Simulation summary

| compound | space group | case | method | near-Fermi-level density of states (DOS, window half-width ≈ 0.4 eV) [states/eV per atom] |
|---|---|---|---|---|
| trigonal HfNbCN | P3m1 | W substituting for Nb (W$_\text{Nb}$), 11.1% W-doped | r2SCAN | 0.201 |